According to r2SCAN on HSE06 geometries, the O$_{\mathrm{P}}$–Si$_{\mathrm{Ga}}$ pair in zinc-blende GaP (charge +1, spin 1/2, about Cs symmetry, nucleus: P with 4 Ga at 2.33 to 2.37 Å, 2.33 Å from the atom with the most spin, mean of 2 alike) (remark: this charge is never the stable one; the isotropic part lacks core polarization) has an isotropic hfcc a(³¹P) of 54.7 MHz and an anisotropic part of the ³¹P hyperfine tensor, (A∥ − a$_{iso}$)/2 of 10.6 MHz.